r2SCAN predicts that nickel-site lithium (LiNi) in CuAl2-type Ta₂Ni (25% Li) has an electronic density of states near the Fermi level (within about 0.4 eV) of 0.915 states/eV per atom.

PBEsol predicts that the (001) cubic TaSn surface (P2₁3) (13.5 Å film) has a surface formation energy of 1.56 J/m2.

PBEsol gives orthorhombic SrCaInN (Cmcm) a K_0 of 42 GPa.

r2SCAN+rVV10 gives a 2D sheet of orthorhombic ordered Sn₀.₅Ge₀.₅Te (Pmc2₁) (2 layers) (remark: doubtful: the cells may differ in a second way, such as a distortion that only some of them made, so their differences needn't come from the stated change) an EA of 3.32 eV.

r2SCAN predicts that BaFeTeO6 (P312) has a volume of 14.9 Å³/atom.

r2SCAN gives the (010) monoclinic La₂ZnRhO₆ surface (P2₁/c) (11.3 Å film) a maximum atom-resolved spin moment of 0.542 μB.

r2SCAN+rVV10 predicts that a neutral Ag-on-Sn antisite in Ag3SnSe3 (R-3) (28-atom cell) has an electronic density of states near the Fermi level (within about 0.4 eV) of 0.204 states/eV per atom.

HSE06 predicts that the (101̄0) hexagonal HfPtGe surface (P6̄2m) (11.6 Å film) has a work function φ of 3.77 eV.

HSE12s predicts that cobalt-site aluminum (AlCo) in trigonal CdCo₂F₆ (P3̄1m) (1 in 6) (remark: doubtful: the moment doesn't fit the electron count, so bands are partly filled on this k-mesh) has a calculated largest gap near E_F of 4.618 eV, a calculated energy gap between occupied and unoccupied states of 0.000 eV, a total spin moment m_s of the cell of 15.74 μB and a maximum atom-resolved spin moment of 2.834 μB.

In the lab, USi2 (P6/mmm) shows a = 4.028, c = 3.852 Å (β, hexagonal, X-ray diffraction) and a density of 9.25 g/cm³ (β, hexagonal, theoretical density). PBEsol gives β-uranium disilicide an a of 3.999 Å, a c lattice constant of 3.756 Å, a mass density of 9.393 g/cm^3, an average nearest-neighbour interatomic distance of 2.531 Å and a shortest interatomic contact of 2.309 Å.

PBEsol gives a neutral tungsten-on-molybdenum antisite defect (WMo) (site 2 of 3) in trigonal Ta₂W₂Mo₃P₇ (P3m1) (56-atom cell) (remark: doubtful) an electronic density of states near the Fermi level (within about 0.4 eV) of 0.358 states/eV per atom.

PBEsol gives the (110) tetragonal Ti₅MoZn₄ surface (P4/mmm) (6.7 Å film) a surface formation energy of 2.11 J/m2.